Calculated properties

Task: estimate the harmonic transition-state theory on r2SCAN+rVV10//rev-vdW-DF2 result for Ta(NH)Cl4* → TaCl4* + NH* on the N-terminated ε-TaN(10-11) surface (remark: the same calculation in rev-vdW-DF2 missed its lab check on barriers; a bond is so stretched that an adsorbate may be little more than its pieces; the saddle has no imaginary mode on a rigid slab; the barrier may be too low, as DFT didn't follow the whole path).
Answer: log10 of the forward rate constant in s⁻¹ (200 °C) 2.3, log10 of the forward rate constant in s⁻¹ (300 °C) 4.1 and log10 of the forward rate constant in s⁻¹ (400 °C) 5.3